Calculated properties

a (111) superlattice of perovskite SrZrO3 and BaZrO3, 1 and 1 cation planes in turn, stress-free by GGA-PBEsol (remark: not checked against measurements) → formation energy relative to 0.5 perovskite SrZrO3 + 0.5 perovskite BaZrO3 51.9 meV per formula unit